DFT results

[PBEsol ΔSCF on HSE06 geometries] SiO2 on Si(001) (model 2), O atom (bonded to 2 Si at 1.59 to 1.84 Å with an angle of 90°; 0.0 Å from the defect's centre; 2.6 Å into the amorphous SiO2 from the interface) at an O dangling bond (backed by one Si) (charge -1; 2.6 Å into the amorphous SiO2 from the interface) in a stack (remark: atoms' shifts narrowly missed their lab check; one small model of the interface): EB − ⟨EB⟩ for O 1s (average taken inside the amorphous SiO2 without the defect) = -3.07 eV, initial-state term of the O 1s XPS chemical shift, measured from the mean peak position within the amorphous SiO2 layer of the model without the defect = -2.61 eV, O 1s CLS, screening part (ref. mean line inside defect-free a-SiO2) = -0.46 eV
[HSE06 ΔSCF on r2SCAN+rVV10 geometries] a-InGaZnO4 (6.9 OH/nm²), O atom (in CH3O; bonded to C, and to Ga of the surface; accepting an H bond from O) of reacted MeOH (split into CH3O (on Ga) and H (on O)), at a coverage of 0.86/nm² (remark: not checked against measurements; one small patch, and a learned potential made the glass; the surface is metastable, as it has a lower form; other products may be lower): O 1s core-level shift relative to O bonded to H and C in gas-phase methanol = -3.10 eV
[r2SCAN ΔSCF on r2SCAN+rVV10 geometries] amorphous SiO2 with a surface Si-CH3 density of 4.1 nm⁻², O atom (in a molecule with no bond to the surface; bonded to C and Si; one of 4 alike) of intact adsorbed Si(OEt)4, at a coverage of 0.69/nm² (remark: not checked against measurements; one small patch, and a learned potential made the glass): O 1s BE shift from O bonded to C and Si in TEOS vapor = -0.80 eV, initial-state part of the O 1s shift (relative to O bonded to C and Si in gaseous Si(OEt)4) = -0.06 eV, final-state (screening) part of the O 1s shift (relative to O bonded to C and Si in gaseous Si(OEt)4) = -0.74 eV
[r2SCAN ΔSCF] amorphous In-Ga-Zn-O (In:Ga:Zn = 4:2:3), O atom (neighbours Ga at 1.82 Å (which has 4 O), Ga at 1.83 Å (4 O), In at 2.20 Å (6 O)), no defects, quench #3 (remark: not checked against measurements; a learned potential made the glass): O 1s chemical shift in binding energy, referenced to the average of all O sites in the defect-free film = -0.19 eV
[PBEsol ΔSCF on HSE06 geometries] HfO2/SiO2 bilayer on (110) silicon, O atom (bonded to 2 Si at 1.60 to 1.69 Å with an angle of 140°; 3.3 Å from the defect's centre; 0.7 Å into the amorphous SiO2 from the Si/SiO2 interface at the channel's upper face) at a Si dangling bond (backed by three Si, a centre of the Pb family) (charge -1; 0.4 Å into the Si from the Si/SiO2 interface at the channel's upper face) in a stack (remark: atoms' shifts narrowly missed their lab check; one small model of the interface): O 1s core-level shift (CLS) referenced to the same atom in the defect-free cell = -0.39 eV, initial-state term of ΔEB(O 1s) relative to the same atom in the defect-free model = -0.37 eV, core-hole screening contribution to the O 1s shift with respect to the same atom in the absence of the defect = -0.02 eV